Simulation summary

We ran rev-vdW-DF2 on TiV2S6 in No. 162 and found that its formation enthalpy is -1.16 eV per atom.